monoclinic NiPd₂Bi₄ (C2/m) by DFT-r2SCAN -> elastic stiffness C46 13.8 GPa